Calculated properties

[r2SCAN+rVV10] F₃GaV (space group Pm3̄m), +2% (001) biaxial strain, out-of-plane dimension fixed: calculated electronic band gap = 0.31 eV
[HSEsol] AlAs₂B₇P₆ (space group P3m1): near-Fermi-level density of states (DOS, window half-width ≈ 0.4 eV) = 0.122 states/eV per atom